Within M06, Ca3CdO4 in Pmmm is found to have a theoretical smallest direct gap of 4.770 eV.